Simulation summary

Formula & Space group & Case & Method & Ionisation energy [eV] \\
\hline
RuTe2 & Pa-3 & (001) surface, 12.9 Å film & DFT (PBEsol) & 4.9 \\